Computed values

compound & space group & case & theory & remark & result \\
\hline
alpha-Fe₂O₃ & - & sheared by +3.38% between the [11-20] and [0001] axes & PBEsol+DMFT & - & largest screened d-shell local moment in the paramagnetic phase 4.714 Bohr magnetons; largest unscreened (instantaneous) d-shell local moment 4.740 Bohr magnetons \\
YNiCu intermetallic & Pmma, no. 51 & under biaxial strain of +1% in the (100) plane & r2SCAN+rVV10 & - & DOS within ~0.2 eV of EF 0.606 states/eV per atom; energy relative to the unstrained structure 0.978 meV atom⁻¹; mean biaxial stress (tension positive) 0.903 GPa \\
Ag₂CdSiS₂Se₂ & C2, no. 5 & +1.6% uniaxial strain parallel to [010] & HSE & - & theoretical energy band gap 1.7 eV \\
CSe₂ & Pbcn, no. 60 & - & r2SCAN+D3(BJ) & - & mean atomic volume 30 Å3/atom \\
Rb₂KI₃Br₆ & C2/m, no. 12 & - & r²SCAN & - & formation energy from the elements -1.2 eV/atom \\
C2H6Cd & P21/c & at 6 GPa & r2SCAN+D3(BJ) & without LO-TO splitting & maximum zone-center phonon frequency (no LO-TO splitting) 3215 cm-1 \\
RbKSrCr2O8 & R3m & +4.5% biaxial strain in the (0001) plane, other dimensions held & HLE16 & doubtful & electron effective mass m* 5.77 m_0 \\
Nb₂Mo₅W₅ intermetallic & P2/c, no. 13 & under biaxial strain of -0.5% in the (001) plane & r²SCAN & - & mean atomic volume 16 Å3/atom \\
Co₅PdAl₆ intermetallic & Cmmm, no. 65 & +0.5% uniaxial strain parallel to [010] & PBEsol+DMFT & - & largest screened d-shell local moment in the paramagnetic phase 0.279 Bohr magnetons; largest unscreened (instantaneous) d-shell local moment 1.343 Bohr magnetons; quasiparticle mass enhancement 1.516 \\
CoPt₃Ni₃ intermetallic & Imm2, no. 44 & - & r²SCAN & - & net magnetization 0.8 μ_B/atom \\
cesium rubidium cadmium arsenide Cs₂RbCd₁₂As₉ & Cmmm, no. 65 & - & GGA-PBEsol & - & formation energy from the elements -0.2 eV/atom \\
Hf₃PtS₄Te₄ & P2/m, no. 10 & - & r2SCAN+rVV10 & - & formation energy from the elements -1.0 eV/atom \\